An I atom (bonded to C, and to 3 Ru of the surface) of intact adsorbed EtI on adsorbate-free Ru (0001) facet (coverage 0.99 per nm²) was studied in r2SCAN on r2SCAN+rVV10 geometries (remark: at best metastable, as a reacted form is lower), where its Bader charge of I (ground state) equals 0.10 e, its Bader charge of I (with the core hole, counting its charge) equals 0.21 e and its adsorbate's gain of Bader electrons with the core hole (which overstates the charge transfer) equals 0.86.

Within r2SCAN on r2SCAN+rVV10 geometries, an I atom (in HHfI2O; bonded to Hf; one of 2 alike) of the adsorbed product of the step O-HfI3* + H2O → O-HfI2(OH)* + HI (earlier: HfI4 binds at O-H and loses I as HI) on α-cristobalite SiO<sub>2</sub>(101) surface with 4.9 single silanol groups per nm² (coverage 0.61 per nm²) (remark: the product may have lower forms) is found to have a Bader charge of I (ground state) of -0.56 e, a Bader charge of I (with the core hole, counting its charge) of 0.15 e, an adsorbate's gain of Bader electrons with the core hole (which overstates the charge transfer) of 0.14 and a range of the initial-state I 3d5/2 shifts over the like atoms (highest less lowest) of 0.14 eV.